First-principles data

We ran GGA-PBEsol on In hopping between interstitial positions in monoclinic hafnium oxide (path: the lowest for long-range travel within one plane, charge +1) (remark: a rival form or path lies close; not checked against measurements) and found that its migration volume ΔV_m = ∂E_m/∂P is 3.8 Å³, its rate of change of the diffusion barrier with equibiaxial tensile strain in the (001) plane is -170 meV/% and its dE_m/dε (uniaxial stress ∥ [100], tensile ε > 0) is -45 meV/%.
We ran ωB97M-V/SMD//B3LYP-D4 on the aqueous cleavage of the Si-O bond of Si(OH)3-OGe(OH)3 (a cluster model of SiGe's oxide) by OH⁻ (3 further explicit waters, etchant at 1 mol/L, associative path) (remark: this method missed its lab check) and found that its ΔE_elec of the reactant complex vs. separated reactants is -112.5 kJ mol⁻¹, its relative electronic energy of TS1 (Si–O formation and H transfer, separated reactants set to zero) is -68.0 kJ mol⁻¹, its electronic energy ΔE of the addition intermediate referenced to the free reactants is -103.4 kJ mol⁻¹, its electronic energy of the silicon–oxygen bond cleavage transition state (TS2) referenced to the infinitely separated reactants is -71.3 kJ mol⁻¹ and its ΔE_elec of the product complex vs. separated reactants is -105.7 kJ mol⁻¹.
We ran r2SCAN+rVV10 on the reaction MoOCl4 → MoOCl3* + Cl* on clean (111) facet of Ir (in-plane cell area 1.02 nm²) (remark: other bonds change too) and found that its d_TS(Mo–Cl) of the bond cleaved in the reaction is 3.23 Å, its lower limit on the imaginary-mode wavenumber at the TS is 77 cm-1 and its ΔE_ZPE of the transition state with respect to the isolated reactants is 0.00 eV.
We ran LAK on r2SCAN geometries on an O atom (bonded to 3 Ga; 3.53 Å from the defect) at an O vacancy (charge 0; the missing O was bonded to 2 Ga; nearest metals Ga at 1.3 Å, Ga at 1.6 Å, Ga at 3.0 Å, Ga at 3.5 Å and Ga at 3.7 Å) in Ga2O3 in the amorphous phase (remark: such values missed their lab check; a learned potential made the glass; includes a lasting rearrangement of the glass) and found that its nuclear quadrupole coupling constant C_Q of ¹⁷O is 4.92 MHz.